Calculations on Cd₃S₂Se (space group Cc, #9) with DFT (PBEsol) yield an onset of strong absorption (10 per μm) of 2.523 eV, a reflectance at 589 nm of 22.58 %, a refractive index at 589 nm of 2.771, an extinction coefficient at 589 nm of 0.312, a refractive index at 193 nm of 1.990 and an extinction coefficient at 193 nm of 1.599.